DFT results

Compound; Space group; Case; Method; Remark; Result
the aqueous equilibrium [CrO3(OH)]⁻ + HF ⇌ [CrO3F]⁻ + H2O; -; -; PBE0-D3(BJ)/SMD//B3LYP-D4 with no outer waters; not checked against measurements, and ωB97M-V/SMD's mean absolute error on binding constants is 8.1 log units; log Keq at 25 °C 5.1
aqueous conversion of [Zn(C2H7NO)2(H2O)2]²⁺ (octahedral, singlet, ligand bound by 2 alcohol OH and 2 amine N, protonated at coordinated alcohol O ×2) to [Zn(C2H7NO)2(H2O)]²⁺ (trigonal bipyramidal, singlet, ligand bound by 2 alcohol OH and 2 amine N, protonated at coordinated alcohol O ×2); -; "balanced by liquid water; ligand, in any protonation state: ethanolamine"; ωB97M-V/SMD//B3LYP-D4 with no outer waters; not checked against measurements; standard free energy change ΔG° at 25 °C 2.7 kJ mol⁻¹
gas-phase oxidative addition Ru(CH3)Cp(CO) + SiH2Cl2 → Ru(SiH2Cl)(CH3)CpCl(CO); -; -; ωB97X-D3(BJ); the bond is only partly broken in the product; Hirshfeld charge of the ruthenium atom in the product 0.35 e
a-InGaZnO4 model prepared by cooling at 270 K/ps; -; "H that isn't a hydroxyl's at an O vacancy holding one H (charge 0; with one electron trapped on metals)"; HSE06 on r2SCAN geometries; "not checked against measurements; a learned potential made the glass; such forms are almost never the stable ones; some sites may ionize in a larger cell; some sites aren't minima in HSE06"; "mean ¹H A_iso over 11 sites 28 MHz; lowest ¹H Fermi contact hyperfine coupling among 11 sites 5 MHz; maximum isotropic hfc constant for ¹H (11 sites) 131 MHz; 1σ spread in A_iso(¹H) across 11 sites 38 MHz"
rutile GeO2; P42/mnm; B on O's site, in the growth that favours it most, with chemical potentials relative to the elements of -2.26 eV for B and -2.73 eV for O; r2SCAN with HSE06 band edges; "an unsure finite-size correction; not checked against measurements"; "formation energy at the VBM for charge state +5 -6.14 eV; formation energy at the VBM for charge state +4 -4.35 eV; formation energy (EF = Eg/2) 3.16 eV"
reaction cyclo[CH2CH2CH2CH2CH2CH]* → cyclo[CH2CH2CH2CH2CHCH]* + H* on Al-terminated Al3Ti(110); -; -; optB88-vdW//rev-vdW-DF2; not checked against measurements; reaction energy with each species adsorbed separately 0.41 eV
HfZrO4; Pc, No. 7; V(Zr) center, polar orthorhombic phase, Hf and Zr in alternate (001) planes, charge -1, spin 1/2, about C1 symmetry, nucleus: O with 1 O at 1.32 Å and 1 Hf at 2.39 Å, part of the defect and with the most spin; HSE06 hybrid DFT; the state is in doubt; "¹⁷O Fermi contact term -53.9 MHz; oxygen-17 anisotropic hyperfine constant b, defined by A∥ = a + 2b -104 MHz; ¹⁷O quadrupole coupling constant 16.8 MHz; EFG asymmetry parameter η 0.67; Voronoi spin population of the atom 0.608 electrons; Ns↑ − Ns↓ in the atom's PAW sphere 0.011 electrons"
gas-phase reaction HfH4 + H2S → HfH3(SH) + H2; -; -; ωB97M-V//PBE0-D3(BJ); "not checked against measurements; the reactants first form a complex; the barrier from the reactants' complex may be much higher"; "ΔH‡ (298 K), one step, relative to separated reactants -20.9 kJ mol⁻¹; one-step Gibbs activation energy at 298 K and 1 bar with respect to the free reactants 13 kJ mol⁻¹; one-step Gibbs activation energy at 500 K and 1 bar with respect to the free reactants 36 kJ mol⁻¹; one-step Gibbs activation energy at 700 K and 1 bar with respect to the free reactants 59 kJ mol⁻¹"